formula & case & theory & remark & peak electron-impact TICS [Å²] \\
\hline
gaseous SnH2(PMe3) & name: dihydrido(trimethylphosphine)tin & binary-encounter-Bethe (BEB) theory on Hartree-Fock orbitals with an ωB97M-V threshold & this method missed its lab check & 17.6 \\
gaseous CH2=C=O & name: ketene & binary-encounter-Bethe (BEB) theory on G0W0 levels//ωB97X-D3(BJ) & this method missed its lab check & 5.69 \\